- the gas-phase dissociation TaF4(NHMe) → TaF3(NHMe) + F: CCSD(T)//ωB97X-D3(BJ) (remark: not checked against measurements) bond dissociation energy at 0 K 6.30 eV
- wurtzite AlN (P63mc), H_i-O_N complex, total magnetic moment 1 μB for q = +1 and 0 μB for q = 0: r2SCAN (remark: one charge is never the lowest (negative U); such energies were too low in their lab check) vertical emission energy if radiative (electron capture at charge +1) 2.48 eV, vertical photoionization energy (hole release from charge +1) 2.42 eV
- trigonal hafnium sulfide HfS2 (P-3m1), 1T, uniaxial stress, tensile along [10-10], other stress components fully relaxed: r2SCAN+rVV10 gap between the layers (at 0% tensile strain) 3.000 Å, gap between the layers (at 1% tensile strain) 3.002 Å, gap between the layers (at 2.5% tensile strain) 3.004 Å, gap between the layers (at 5% tensile strain) 3.010 Å, gap between the layers (at 7.5% tensile strain) 3.010 Å, gap between the layers (at 10% tensile strain) 3.005 Å
- S-covered Au(100) at a coverage of 3.0 S atoms/nm², starting from the clean surface, cell area 1.34 nm²: r2SCAN+rVV10 (remark: from a provisional projection) mean S-Au ICOHP (added S bonded to 4 Au) -1.84 eV, mean S-Au bond order ICOBI (added S bonded to 4 Au) 0.31
- amorphous form of Ga2O3, O atom (neighbours Ga at 1.84 Å (which has 4 O), Ga at 1.86 Å (4 O), Ga at 1.89 Å (4 O); 3.93 Å from the defect) at an O vacancy holding one H (charge 0; as H on metal; the missing O was bonded to 3 Ga; nearest metals Ga at 1.5 Å, Ga at 2.0 Å, Ga at 3.0 Å, Ga at 3.2 Å and Ga at 3.3 Å): HSE06 on r2SCAN geometries (remark: not checked against measurements; a learned potential made the glass; this form is never the stable one in HSE06) isotropic ¹⁷O hyperfine coupling -82.0 MHz, principal ¹⁷O hyperfine value (smallest in size) -67.0 MHz, principal ¹⁷O hyperfine value (middle in size) -67.0 MHz, principal ¹⁷O hyperfine value (largest in size) -110 MHz
- amorphous In-Ga oxide (In:Ga = 3:1), O atom (bonded to 4 In; 3.74 Å from the defect) at interstitial H (charge +1; as a hydroxyl; nearest metals In at 2.6 Å, In at 2.6 Å, In at 2.6 Å, In at 2.8 Å and In at 3.2 Å): HSE06 on r2SCAN geometries (remark: such values missed their lab check; a learned potential made the glass; includes a lasting rearrangement of the glass) quadrupole coupling C_Q of ¹⁷O 1.10 MHz
- a CuInP2S6-type monolayer of CuAlP2Se6, in a form with the mobile ion in the middle plane, moved towards the other metal, on the polar form's lattice: PBEsol (remark: not checked against measurements) energy relative to the polar form 5.21 meV per 10-atom cell
- regular Ge-Ge bond with added O near the interface of GeO2 on Ge(001), 1.1 Å from interface 1 on the Ge side: HISS (remark: one site in one model; not checked against measurements) passivation reaction energy (negative if exothermic) exchanging atoms with O2 molecules (Fermi level at mid-gap of Ge) -2.56 eV, passivation reaction energy (negative if exothermic) from H2O, releasing H2 (Fermi level at mid-gap of Ge) 0.20 eV
- second activated complex formed as water breaks the Si–O bond of SiF3-OSi(OH)3 (a cluster mimicking SiO2) in an aqueous medium, 1 further explicit water, in pure water, associative path; at this point: H transfer: ωB97M-V/SMD//B3LYP-D4 Si-O Wiberg bond order (bond to the leaving group) 0.68, intrinsic atomic orbital charge on the central Si 2.05 e, intrinsic atomic orbital charge on the leaving O -1.03 e
- a-InGaO (In:Ga = 1:1), O atom (neighbours Ga at 1.86 Å (which has 4 O), In at 2.12 Å (5 O), In at 2.14 Å (5 O); 2.19 Å from the defect) at an O vacancy (charge +2; the missing O was bonded to 1 In and 2 Ga; nearest metals Ga at 1.8 Å, Ga at 2.3 Å, In at 2.5 Å, In at 3.1 Å and In at 3.4 Å): HSE06 ΔSCF on r2SCAN geometries (remark: not checked against measurements; a learned potential made the glass; without the cell's charged background, about 0.2 eV higher per unit of positive charge) core-level O 1s binding-energy shift (relative to its element's mean in the defect-free film) 0.43 eV
- the gas-phase protolysis Hf(CH3O)Cl3 + CH3OH → Hf(CH3O)2Cl2 + HCl: PBE0-D3(BJ)//ωB97X-D3(BJ) (remark: the same calculation in ωB97M-V missed its lab check on transition metals' reaction enthalpies) reaction enthalpy at 298 K 14.0 kJ/mol
- amorphous In-Zn oxide (In:Zn = 5:1), O atom (bonded to 3 In; 3.42 Å from the defect) at interstitial H (charge -1; as a hydroxyl; nearest metals Zn at 2.5 Å, Zn at 2.6 Å, In at 2.7 Å, In at 2.7 Å and In at 2.8 Å): HSE06 on r2SCAN geometries (remark: such values missed their lab check; a learned potential made the glass; it may ionize in a larger cell; metals trap two of the electrons, and in HSE06 such forms are almost never as stable as charge +1) quadrupole coupling C_Q of ¹⁷O 4.45 MHz
- Ni3Si (Pm-3m), interstitial N next to a vacancy of Ni: r2SCAN + defect scattering theory (remark: not checked against measurements; may not be converged with the cell's size) residual resistivity in the dilute limit 64.6 μΩ cm per at.%
- Ru(tmm) adsorbed on Al/Ru-terminated RuAl(110), tmm: trimethylenemethane: rev-vdW-DF2 (remark: this method missed its lab check) formation energy (against Ru(s), CH4(g) and H2(g)) 3.88 eV
- bare MgO(100), Cl atom (bonded to Si, and to Mg of the surface; Cl-Si 2.29 Å, Cl-surface Mg 2.49 Å; one of 2 alike) of intact adsorbed SiHCl3, coverage 0.71 per nm²: PBEsol ΔSCF on r2SCAN+rVV10 geometries (remark: not checked against measurements; a bond of the surface opens) core-level Cl 2p3/2 binding-energy shift (relative to Cl bonded to Si in gaseous SiHCl3) -3.36 eV
- β-Si3N4(0001) terminated with 6.0 NH2/nm² and 6.0 NH/nm², etch step (*N)2(*NH)Si(NH2) + HF(g) + H2O(g) → (*N)(*NH)SiF(NH2) + *NH + H2O(g) (HF breaking the Si-N back bond (to *N), with H2O as the proton's relay), cell area 1.50 nm²: HSE06-D3(BJ)//r2SCAN+rVV10 (remark: not checked against measurements; a better way to the gas may need less) desorption energy of the gaseous product 0.54 eV